Simulation summary

Formula & Functional & Hirshfeld charge at the Ta center of the product [e] & Hirshfeld charge at the Si center of the product [e] \\
\hline
insertion Ta(CH3)3Cl2(g) + SiF2(g) → Ta(SiClF2)(CH3)3Cl(g) & ωB97X-D3(BJ) & 0.59 & 0.34 \\